Calculated properties

O replacing N near the interface between an Al2O3 overlayer and GaN(0001), 3.5 Å deep in GaN from interface 2, the N-polar (000-1) face of GaN in contact with Al2O3, 4-fold Ga coordinated | r²SCAN (remark: one site in one model; shallow levels aren't counted) | q (E_VBM ≤ E_F ≤ E_CBM, GaN): 1 e
interfacial N dangling bond backed by two Si and one Ga, with H added, in Si3N4 on the polar faces of GaN, 1.4 Å inside the a-Si3N4 layer, measured from interface 1 with the Ga-face (0001) of GaN | HSE (remark: one site in one model; shallow levels aren't counted; a lower structure may be missing; a form with H as a separate proton is probably lower) | q (E_VBM ≤ E_F ≤ E_CBM, GaN): 0.00 e